Calculated properties

r2SCAN predicts that missing O atom with 2 H atoms added, near the boundary of monoclinic HfO2(001) on amorphous SiO2 (6.2 Å into the amorphous SiO2 from interface 1) (remark: one site in one model; one charge is only metastable; its depth differs with its charge; the same calculation in HSE06 missed its lab check) has a (+1/0) charge transition level above the VBM of monoclinic HfO2 of -0.25 eV.